{"compound": "amorphous indium gallium zinc oxide with an atomic ratio of In:Ga:Zn = 5:1:6", "system": "In atom (bonded to 6 O at 2.09 to 2.40 Å), defect-free quenched configuration #6", "method": "r2SCAN", "remark": "such values missed their lab check, which had only other elements; a learned potential made the glass", "¹¹⁵In C_Q [MHz]": -158, "electric field gradient asymmetry parameter": 0.89}